Simulation summary

Calculations on TiMnRhCo in F-43m with PBEsol yield a calculated band gap of 0.00 eV. With HSE06, we obtain for the (100) Pd3Ni surface in I4/mmm (3.8 Å thin film) (remark: doubtful: it includes the strain energy of another functional's geometry) a surface energy of 1.25 J/m². With PBEsol, we obtain for the (100) Al3PAs2 surface in C2 (11.9 Å thin film) an electron affinity of 4.51 eV. Calculations on the point defect Ti_Hf in HfNi2ZnAl4 in I4/mmm (site fraction 1/4) with GAM (remark: doubtful: it includes the strain energy of another functional's geometry) yield a substitution energy of -0.01 eV.